First-principles data

| crystal | space group | theory | remark | result |
|---|---|---|---|---|
| 2H-barium manganite | P63/mmc | r2SCAN+U | - | in-plane electron effective mass m*_ab 2.2 m0; m_e*[001] 1.1 m0 |
| CoP2O7 | P-1 | r2SCAN+U | Some of its fitted couplings may be false, so none of these values can be relied on | Néel temperature 8.7 K; T_MFA 12 K; θ_CW 2.2 K; energy width of the spin-wave spectrum 11 meV; largest spin-wave velocity 2.8 km/s; lowest spin-wave speed c_min 0.97 km/s |